DFT results

Compound & System & Functional & Remark & Result \\
\hline
Cu(111) slab, initially bare, with N surface coverage of 6.1 atoms per square nanometre & reaction NH3(g) → N(surface) + 3/2 H2(g), surface unit cell of 0.66 nm² & r2SCAN+rVV10 & this method missed its lab check; a rebuilt layer, which a real surface needn't reach & mean reaction energy (from zero up to this coverage) 2.01 eV \\
solid Ru(C5H4Me)(CO)2Cl & crystalline molecular solid, P21/c symmetry, primitive-cell Z = 4 & rev-vdW-DF2 & this method missed its lab check on differences between like compounds & change in zero-point energy on sublimation -2.9 kJ/mol \\